Calculated properties

crystal & case & theory & remark & mean initial-state O 1s binding-energy shift (relative to the same atoms without the defect) [eV] \\
\hline
amorphous In-Ga-Zn oxide (In:Ga:Zn = 1:4:1) & 12 O atoms (those within 4 Å of the defect) at interstitial H (charge -1; as H on metal; nearest metals Ga at 1.7 Å, Ga at 1.8 Å, Ga at 2.7 Å, Ga at 2.9 Å and Zn at 3.2 Å) & r2SCAN & not checked against measurements; a learned potential made the glass; usually not the lowest form at this charge; without the cell's charged background, about 0.2 eV higher per unit of positive charge & -0.25 \\
amorphous In-Ga-Zn oxide (In:Ga:Zn = 2:3:1) & 12 O atoms (those within 4 Å of the defect) at an O vacancy (charge 0; the missing O was bonded to 2 Ga and 1 Zn; nearest metals Ga at 0.9 Å, Ga at 2.0 Å, Zn at 2.2 Å, Zn at 2.9 Å and Ga at 3.2 Å) & r2SCAN & not checked against measurements; a learned potential made the glass; includes a lasting rearrangement of the glass & 0.08 \\